Calculated properties

6H-SiC by PBE => relative energy vs. the R3m polymorph -0.15 meV per atom